Calculated properties

α-Al2O3 [R-3c], C on O's site next to Ca on Al's site, charge +1, atom: Ca with 5 O at 2.11 to 2.54 Å and 1 C at 2.46 Å, part of the defect / DFT-r2SCAN / ground-state Bader charge of Ca: 1.51 e